Computed values

HSE06 run on GaAl4As4Sb (I-4m2), (100) surface, 8.2 Å film finished: average nearest-neighbor distance ⟨d_NN⟩ = 2.458 Å, geometric slab thickness excluding atomic radii = 6.974 Å, smallest interatomic separation = 2.422 Å
rVV10 run on 6R-tantalum diselenide (#160) finished: a-axis length = 3.515 Å, unit-cell parameter c = 38.17 Å; vs measured: a = 3.455 Å (6R)